Task: estimate the DFT-r2SCAN result for Sc₄P₂SbAsO₁₆ (Immm, orthorhombic) ([010] axis strained uniaxially by +1.2%).
Answer: median of the energy distribution of optical transitions 9.231 eV, E(ε) − E(0) 1.373 meV/atom and uniaxial stress (tension positive) 3.962 GPa